First-principles data

DFT-PBEsol predicts that NiAs-type ZrTe (10-10) [P63/mmc] (12.8 Å film) has a DOS near E_F (about ±0.2 eV) of 0.666 states/eV per atom.
DFT-PBEsol predicts that the (110) surface of CrZrN2 [P4/mmm] (8.8 Å film) has a DOS near E_F (about ±0.2 eV) of 0.356 states/eV per atom, a near-E_F spin polarization of 38.14 % and a largest single-site spin moment (m_max) of 2.393 Bohr magnetons.
AM05 gives a (001)-oriented film of SnNiAu (about 12 Å thick, with In for the outermost Sn) (remark: doubtful) a DOS near E_F (about ±0.2 eV) of 0.687 states/eV per atom.
DFT (LDA) gives TaSiAs (100) [P4/nmm] (8.7 Å film) a DOS near E_F (about ±0.2 eV) of 0.476 states/eV per atom.
DFT-PBE gives Sn2AuPd [P-3m1] a DOS near E_F (about ±0.2 eV) of 0.334 states/eV per atom and an average v_F of 9.939 10⁵ m/s.
DFT-PBEsol gives the (110) surface of YVSi2 [Pmc21] (9.2 Å film) a DOS near E_F (about ±0.2 eV) of 0.875 states/eV per atom.
DFT-PBE predicts that Bi2In2Ni3 (001) [C2/m] (5.2 Å film) (remark: doubtful) has a DOS near E_F (about ±0.2 eV) of 0.797 states/eV per atom.
revPBE predicts that a (001)-oriented film of ZrC (about 9 Å thick, with V for the outermost Zr) has a DOS near E_F (about ±0.2 eV) of 0.325 states/eV per atom.
LDA (VWN) predicts that a (001)-oriented film of AlPt (about 7 Å thick) has a DOS near E_F (about ±0.2 eV) of 0.324 states/eV per atom.
DFT-PBEsol gives α-Ta2C (10-10) [P-3m1] (13.5 Å film) a DOS near E_F (about ±0.2 eV) of 0.652 states/eV per atom.
DFT-PBEsol predicts that AgLi2Ge [Fm-3m] has a DOS near E_F (about ±0.2 eV) of 0.293 states/eV per atom and an average v_F of 10.09 10⁵ m/s.
DFT-r2SCAN gives Sc2CN (110) [P4/mmm] (4.6 Å film) a DOS near E_F (about ±0.2 eV) of 0.531 states/eV per atom.
DFT-PBE gives AlGa2PSb2 [P3m1] a DOS near E_F (about ±0.2 eV) of 0.040 states/eV per atom.
DFT-PBEsol predicts that Mo2Nb3Ta (11-20) [P-3m1] (6.8 Å film) has a DOS near E_F (about ±0.2 eV) of 1.043 states/eV per atom.
DFT (LDA) gives Mo4W (110) [I4/m] (14.8 Å film) a DOS near E_F (about ±0.2 eV) of 0.752 states/eV per atom.
optB86b-vdW predicts that a (001)-oriented film of PtMo (about 10 Å thick ({10-10} on the underlying hexagonal axes), with Ir for the outermost Pt) has a DOS near E_F (about ±0.2 eV) of 0.811 states/eV per atom.
RPBE predicts that the (010) surface of Zr2CN [C2/m] (6.6 Å film) has a DOS near E_F (about ±0.2 eV) of 0.530 states/eV per atom.
optB88-vdW predicts that MnP-type NiSi [Pnma] has a DOS near E_F (about ±0.2 eV) of 0.296 states/eV per atom.
DFT-PBE predicts that Ti3GaBe2 (10-10) [P-3m1] (11.0 Å film) has a DOS near E_F (about ±0.2 eV) of 1.051 states/eV per atom.
DFT (LDA) predicts that NbHfS4 [P2/m] has a DOS near E_F (about ±0.2 eV) of 0.378 states/eV per atom.
DFT (LDA) gives a (001)-oriented film of TaC (about 9 Å thick, with Zr for the outermost Ta) a DOS near E_F (about ±0.2 eV) of 0.248 states/eV per atom.
DFT-PBEsol predicts that the (11-20) surface of MnCo [P-6m2] (4.9 Å film) (remark: doubtful) has a DOS near E_F (about ±0.2 eV) of 1.968 states/eV per atom.
DFT-PBEsol predicts that TiWV2 (110) [Fm-3m] (6.5 Å film) has a DOS near E_F (about ±0.2 eV) of 1.577 states/eV per atom.
DFT-PBE predicts that CoFeCeGe2 (100) [I-4m2] (4.0 Å film) (remark: doubtful) has a DOS near E_F (about ±0.2 eV) of 0.979 states/eV per atom.
DFT-PBEsol gives MnP-type WP (001) (6.2 Å film) a DOS near E_F (about ±0.2 eV) of 0.780 states/eV per atom.
PBE+D3(BJ) predicts that a sheet of Nb2WMoS8 [Cm] (2 layers) has a DOS near E_F (about ±0.2 eV) of 0.476 states/eV per atom.
DFT-r2SCAN predicts that VRuO4 (010) [Cmmm] (13.1 Å film) has a DOS near E_F (about ±0.2 eV) of 0.614 states/eV per atom.
DFT-PBEsol gives LaPtIn [P-62m] a DOS near E_F (about ±0.2 eV) of 0.746 states/eV per atom.
DFT-PBEsol gives CoFe2 (010) [Fmmm] (7.9 Å film) a DOS near E_F (about ±0.2 eV) of 0.894 states/eV per atom, a near-E_F spin polarization of -51.06 % and a largest single-site spin moment (m_max) of 2.679 Bohr magnetons.
DFT-r2SCAN gives a (100)-oriented film of CaBGeP (about 8 Å thick (on the ordered crystal's own axes)) a DOS near E_F (about ±0.2 eV) of 0.251 states/eV per atom.
optB88-vdW gives a (001)-oriented film of Al2CuAg2 (about 9 Å thick ({110} on the underlying tetragonal axes)) a DOS near E_F (about ±0.2 eV) of 0.304 states/eV per atom.
r²SCAN+rVV10 gives a two-dimensional (2D) nanosheet of In2Te3 [R-3m] (2 layers) a DOS near E_F (about ±0.2 eV) of 0.287 states/eV per atom.